{"compound": "bare Mo(110) surface", "system": "ordered monolayer of the phosphonic acid C8H19O3P (R-PO(OH)2 → RPO3H* + ½ H2, R = octyl), 2-molecule cell, 4.09 molecules/nm²", "method": "BEEF-vdW on rev-vdW-DF2 geometries", "remark": "not checked against measurements", "reaction energy per molecule (from the uncoated surface and the gas, negative if favourable) [eV]": -2.72, "work function of the uncoated surface [eV]": 4.80}
{"compound": "Si", "system": "Ge_Si–Nᵢ, charge 0, Cs symmetry, local vibrational mode: the 3rd highest of 3 found about its light atoms, mostly of atoms other than the defect's N", "method": "DFT (r2SCAN)", "remark": "further local modes may be missing; less sure, as it changed much in a smaller cell", "harmonic wavenumber [cm-1]": 527}
{"compound": "Si–Ge oxidation reaction between HO₂⁻ and the SiH₂(OH)–GeH₃ molecular cluster model of SiGe in aqueous solution", "system": "microsolvated by 3 additional H2O, c(etchant) = 1 mol/L, oxidation in multiple steps", "method": "ωB97M-V/SMD//B3LYP-D4", "remark": "this method missed its lab check", "Gibbs energy of the reactant complex relative to the separated reactants (25 °C) [kJ/mol]": -12.5, "Gibbs energy of the first transition state relative to the separated reactants (Si-O forms, 25 °C) [kJ/mol]": 20.8, "Gibbs energy of the intermediate relative to the separated reactants (adduct, 25 °C) [kJ/mol]": -6.7, "Gibbs energy of the second transition state relative to the separated reactants (Ge-O forms, Si-Ge breaks, O-O breaks and H transfer, 25 °C) [kJ/mol]": 15.7, "Gibbs energy of the product complex relative to the separated reactants (25 °C) [kJ/mol]": -458.2}
{"compound": "a-HfO₂ slab with 6.7 surface OH per nm²", "system": "reaction O-[C3H9Si]* + Hf(NMe2)4 → O-Hf(NMe2)3* + [C3H9Si]NMe2 (Hf(NMe2)4 = tetrakis(dimethylamido)hafnium) at a full inhibitor layer of chlorotrimethylsilane (bound by SiMe3Cl + H* → SiC3H9* + HCl; 2.5 per nm²), 1.19 nm² supercell", "method": "optB88-vdW//r2SCAN+rVV10", "remark": "not checked against measurements; an unconfirmed saddle; one patch of a glass that a learned potential made; other bonds change too", "transition-state energy (relative to the separated reactants) [eV]": 0.61, "activation barrier (from the adsorbed state) [eV]": 1.80}
{"compound": "HfZrO₄ (hafnium zirconium oxide)", "space_group": "P1̄, triclinic", "system": "Na_Zr, ordered alloy, chemical potentials referenced to the elemental phases", "method": "hybrid DFT (HSE06)", "remark": "a hybrid suits this metal reservoir poorly; not checked against measurements", "formation energy with Fermi level in mid gap [eV]": 7.91, "most stable charge with Fermi level in mid gap [e]": -3, "formation energy with Fermi level at valence band top (charge +1) [eV]": 10.58, "formation energy with Fermi level at valence band top (charge 0) [eV]": 11.31, "formation energy with Fermi level at valence band top (charge -1) [eV]": 12.83, "formation energy with Fermi level at valence band top (charge -3) [eV]": 16.09}
{"compound": "monoclinic (P21/c) HfO2 with Er on 6.25% of the cation sites and compensating vacancies on 1.56% of the O sites", "system": "clamped to the polar phase's (111) plane at 0% biaxial strain, in its own lowest orientation, one quasi-random Hf30Er2O63 cell", "method": "r2SCAN+rVV10", "remark": "the monoclinic phase is strongly distorted", "mean Bader charge of Er [e]": 2.22, "mean Bader charge of Hf [e]": 2.73, "mean Bader charge of O [e]": -1.37}
{"compound": "intermetallic Cu₃Al", "space_group": "Pmmn, orthorhombic", "system": "Va_Cu, the 4e Cu site, with the a axis shorter than b", "method": "LAK + defect scattering theory", "remark": "not checked against measurements", "residual resistivity in the dilute limit (averaged over directions) [μΩ cm per at.%]": 3.34}
{"compound": "adsorbate-free Si(001)-(2×1)", "system": "neutral Sb atom on Si's site, 2.36 nm² surface cell", "method": "rev-vdW-DF2//r2SCAN+rVV10", "remark": "r2SCAN+rVV10 missed its lab check", "segregation energy from the ninth atomic layer to the sixth atomic layer (negative if favourable) [eV]": -0.12}
{"compound": "surface reaction CCHCCHCO_ads → CHCCHC_ads + CO_ads over Ru(0001)", "method": "optB88-vdW//rev-vdW-DF2", "remark": "the same calculation in rev-vdW-DF2 missed its lab check", "activation barrier from the adsorbed reactant [eV]": 0.92}
{"compound": "the reaction acac* → CH3C(CH)O* + CH3CO* on Al/Co-terminated CoAl(110)", "system": "acac: acetylacetonate", "method": "harmonic transition-state theory on optB88-vdW//rev-vdW-DF2", "remark": "the same calculation in rev-vdW-DF2 missed its lab check on barriers", "log10 of the forward rate constant in s⁻¹ (200 °C)": 7.4, "log10 of the forward rate constant in s⁻¹ (300 °C)": 8.5, "log10 of the forward rate constant in s⁻¹ (400 °C)": 9.3, "log10 of the backward rate constant in s⁻¹ (300 °C, per site at unit coverages)": 5.9}
{"compound": "perovskite SrTiO₃ with 1 Ti replaced by Zr in a supercell of 4 formula units", "system": "(001) thin film at an equibiaxial strain of +3%, P1 phase, pseudocubic coordinates with a ≤ b, single-domain response at fixed strain and 0 K", "method": "r2SCAN+rVV10 with PBEsol's Born charges and ε∞", "remark": "this method missed its lab check; a very soft mode makes the permittivity uncertain normal to the film; for one orientation of the dopants; the cell is polar, so this may be a frozen ferroelectric's response; its symmetry isn't settled; omits the quantum motion that keeps real SrTiO3 non-polar", "lowest principal static permittivity": 40.9, "middle principal static permittivity": 61.8, "highest principal static permittivity": 344}
{"compound": "gas-phase ion-pair formation e⁻ + Ru(CO)3(py) → Ru(CO)2(py)⁻ + CO⁺ + e⁻", "system": "py: pyridine", "method": "PBE0-D3(BJ)//ωB97X-D3(BJ)", "remark": "not checked against measurements", "thermochemical threshold energy at 0 K [eV]": 14.61}
{"compound": "non-crystalline In–Ga–Zn oxide with [In]:[Ga]:[Zn] = 1:2:1", "system": "99 O atoms, non-defective cell, melt-quench realization 3", "method": "LAK on r2SCAN geometries", "remark": "such values missed their lab check; a learned potential made the glass", "mean size of the quadrupole coupling C_Q of ¹⁷O (over all) [MHz]": 3.79, "mean size of the quadrupole coupling C_Q of ¹⁷O (over the 61 bonded to 3 metals) [MHz]": 4.57, "mean size of the quadrupole coupling C_Q of ¹⁷O (over the 38 bonded to 4 metals) [MHz]": 2.52}
{"compound": "H-covered (0001) surface of GaN", "system": "reaction Ga(CH3)3(g) + H* → Ga(CH3)2* + CH4(g) (exchange with a surface group; the molecule's C atom bonds to the surface group's H atom, and the rest of the molecule stays on the surface) at a surface Ga atom, 3/4 ML H, 1.05 nm² supercell", "method": "r2SCAN+rVV10", "remark": "other bonds change too; the product isn't quite the equation's", "zero-point correction to the reaction energy (from the separated reactants to the separated products) [eV]": 0.09}
{"compound": "model SiOCH: methylated a-SiO₂, 2.8 Si-CH₃ nm⁻², 1.4 OH nm⁻²", "system": "H2 adsorbed on a full inhibitor layer of (dimethylamino)trimethylsilane (bound by SiMe3(NMe2) + H* → SiC3H9* + C2H7N; 0.7 per nm²), 1.45 nm² slab cell, gas phase at 10 Pa", "method": "transition-state theory on optB88-vdW//r2SCAN+rVV10", "remark": "r2SCAN+rVV10 missed its lab check on layers' densities and losses; one patch of a glass that a learned potential made; the slab may have a lower form", "log10 of the equilibrium fractional coverage by the intact molecule, ignoring reactions (250 °C)": -6.4}
{"compound": "organosilica glass (SiCOH) with equimolar CH3 and Si (model composition Si₂₂C₂₂O₃₃H₆₆)", "system": "reaction Si-CH3 + HCl → Si-Cl + CH4 of one molecule with one Si-CH3 bond, bond with the minimum transition-state energy among those sampled", "method": "rev-vdW-DF2 on r2SCAN+rVV10 geometries", "remark": "barely checked against measurements; the glass is a bond-switching model; probably about 0.2 eV too low, to judge by coupled cluster on molecules", "activation barrier (from the molecule's lowest state beside the bond) [eV]": 1.48}
{"compound": "a-SiO₂ (1 OH per 6 Si, Si₃₆O₇₅H₆ supercell)", "system": "reaction Si-O + HCl → Si-Cl + H-O of one molecule with one Si-O bond, one typical bond, r = 1.6 Å, θ(Si–O–Si) = 150°, nearest neighbors of attacked Si: 4 O, of leaving O: 2 Si", "method": "transition-state theory on r2SCAN+rVV10", "remark": "not checked against measurements; the glass is a bond-switching model; may be several orders of magnitude too high; no tunnelling or back reaction", "log10 of the rate constant in s⁻¹ (once the molecule is beside the bond, 25 °C)": -24.6, "log10 of the rate per bond in s⁻¹ (in equilibrium with the gas at 1 bar, 25 °C)": -24.9}
{"compound": "dissociation of adsorbed MoCl into adsorbed Mo and Cl on Si-terminated hexagonal MoSi₂(101̄1)", "method": "optB88-vdW//rev-vdW-DF2", "remark": "the same calculation in rev-vdW-DF2 missed its lab check", "activation barrier from the adsorbed reactant [eV]": 1.32}
{"compound": "MFM capacitor at 0 V (ferroelectric: tetragonal P4mm KNbO₃ (001), both electrodes: Al (001))", "system": "17 cation planes thick, ending in NbO2, fcc Al strained to fit the film, abrupt single-domain model", "method": "RPBE on r2SCAN+rVV10 geometries", "remark": "not checked against measurements; sensitive to the k-mesh; carriers spilled into the film in r2SCAN+rVV10, so barriers and fields reflect a pinned band edge, not the interface", "out-of-plane electric field in the film (negative if it opposes the polarization) [MV/cm]": 0.1}
{"compound": "low-density a-InGaZnO₄ model with ρ = 4.75 g·cm⁻³", "system": "In atom (bonded to 4 O; 3.86 Å from the defect) at an O vacancy (charge 0; the missing O was bonded to 3 In; nearest metals In at 1.8 Å, In at 1.9 Å, In at 2.3 Å, Ga at 3.2 Å and Zn at 3.6 Å)", "method": "DFT (r2SCAN)", "remark": "such values missed their lab check, which had only other elements; a learned potential made the glass", "quadrupole coupling C_Q of ¹¹⁵In [MHz]": -115, "field-gradient asymmetry η": 0.71}
{"compound": "gas-phase reaction ZrCl3(NHEt) → ZrHCl3 + HN=CHMe", "method": "transition-state theory on ωB97M-V//PBE0-D3(BJ)", "remark": "not checked against measurements; the saddle lies below the separated products", "log10 of the high-pressure rate constant in s⁻¹ (200 °C)": -5.8, "log10 of the high-pressure rate constant in s⁻¹ (300 °C)": -2.0, "log10 of the high-pressure rate constant in s⁻¹ (400 °C)": 0.3}
{"compound": "wurtzite AlN with Zn on 8.33% of the cation sites and Hf on 8.33% of the cation sites", "system": "stress-free, one quasi-random Al40Zn4Hf4N48 cell", "method": "r2SCAN+rVV10", "remark": "this method missed its lab check", "electromechanical coupling kt² [%]": 8.7}
{"compound": "pristine (0001) facet of β-phase Si₃N₄", "system": "C atom (bonded to H, 2 C and Ru, and to Si of the surface) of intact adsorbed RuCp2, areal coverage of 0.67 per square nanometer", "method": "r2SCAN ΔSCF on r2SCAN+rVV10 geometries", "remark": "not checked against measurements; the surface is metastable, as it has a lower form; partly dissociated, with a bond stretched by over 18%", "core-level C 1s binding-energy shift (relative to C bonded to H, 2 C and Ru in gaseous RuCp2) [eV]": 0.79, "initial-state part of the C 1s shift (relative to C bonded to H, 2 C and Ru in gaseous RuCp2) [eV]": 2.19, "final-state (screening) part of the C 1s shift (relative to C bonded to H, 2 C and Ru in gaseous RuCp2) [eV]": -1.40}
{"compound": "antiparallel-stacked heterobilayer of HfS₂ atop GaS with the stacking sequence AbbA BaC", "system": "stacking listed bottom to top, anions in uppercase, layers strained to a common in-plane lattice constant", "method": "HSE06 on r2SCAN+rVV10 geometries", "remark": "not checked against measurements", "calculated band gap [eV]": 1.68}